Calculated properties

Crystal	Space group	System	Method	Result
SnCd₈Mg₇Si₁₆P₃₂	P2	-	r²SCAN, without spin-orbit coupling, at 300 K	DOS effective mass of electrons mde 0.43 m_0; hole density-of-states effective mass 3.64 m_0
CdSnO2(OH)2	C2/m	-	HSE06	calculated lowest direct bandgap 3.54 eV
NbTa₃Si₂	Fmm2	(101)-oriented surface	r²SCAN	γ_surf 2.6 J m⁻²
Ag₅W₃V₁₀Ti₂	P4/mmm	-	PBEsol	net magnetic moment μ 0.0 Bohr magnetons per atom
Mg₂Y₂Si₂Te	P6₃/mmc	(10-12)-oriented surface	r²SCAN+rVV10	γ_surf 1.1 J m⁻²
InPdLa	P-62m	-	r²SCAN	formation energy from the elements -0.9 eV per atom
Mg2Zn2CrN4S	C2	-	r²SCAN	formation energy from the elements -0.6 eV per atom
Mg3Se2S	Cc	-	r²SCAN	ion-clamped dielectric constant (r²SCAN) 4.10